Calculations on an O atom (bonded to 2 Ga and 1 Zn; 2.49 Å from the defect) at interstitial H (charge -1; as a hydroxyl; nearest metals Ga at 2.4 Å, Zn at 2.5 Å, Zn at 2.5 Å, Zn at 2.9 Å and Ga at 3.1 Å) in reduced-density amorphous InGaZnO₄ (ρ = 5.53 g cm⁻³) with HSE06 on r2SCAN geometries (remark: such values missed their lab check; a learned potential made the glass; it may ionize in a larger cell; metals trap two of the electrons, and in HSE06 such forms are almost never as stable as charge +1; includes a lasting rearrangement of the glass) yield a ¹⁷O C_Q of 5.60 MHz.